We ran DFT-r2SCAN on Li₅Ni₂Co₃O₁₀ (P1̄, No. 2) and found that its shear modulus is 81 GPa and its Young's modulus of elasticity is 207 GPa.

We ran r2SCAN+D4 on Ge₂Si₅H₂ (Aem2, No. 39) and found that its cell volume per atom is 20.6 A^3/atom.

When the (331) surface of Ba6RuPo2 (Fm-3m) is calculated with r2SCAN+rVV10, the γ_surf is 0.37 J m⁻².

When a dilute Cu solute in Hf3NbC4 (R-3m) is calculated with DFT-r2SCAN, the enthalpy of solution of Cu is 2.65 eV, the solution energy of Cu at the solubility limit is 2.65 eV, the misfit volume of Cu is 9.3 Å^3 and the heat of solution at saturation minus that from the element is 0.00 eV.